{"formula": "SeIBr", "sg": "Cm", "xc": "HSE", "theoretical smallest direct gap [eV]": 1.61, "theoretical E_gap with SO coupling [eV]": 1.56, "theoretical smallest same-k valence-to-conduction gap with SOC [eV]": 1.61}
{"formula": "RbHgPuS₃ (rubidium mercury plutonium sulfide)", "sg": "Cmcm", "xc": "r2SCAN+rVV10", "electron effective mass for density of states calculations [m0]": 5.3, "effective DOS Nc (T = 300 K) [cm⁻³]": 3e+20, "E(next same-spin CB) − E(lowest CB) [eV]": 0.08, "energy separation to the opposite-spin conduction band minimum [eV]": 0.19, "mh* [m0]": 3.4, "valence-band density-of-states effective mass [m0]": 2.4}
{"formula": "Ni5ZnAl6", "sg": "Cmmm", "xc": "r²SCAN", "wavelength of the dip in R(λ) [nm]": 740, "dip reflectivity R_dip [%]": 39}
{"formula": "Sr-Au compound Sr₃Au₅", "sg": "Cmcm", "xc": "r²SCAN", "N(EF) [per eV per atom]": 0.33}